Calculated properties

According to r2SCAN+rVV10, the (041) surface plane of AlZnCa3 [Cmcm, orthorhombic] has a work function of 2.65 eV.
According to r2SCAN+rVV10, the (100) surface plane of Bi2Pd2Sr [P2_1/m, monoclinic] has a work function of 3.97 eV.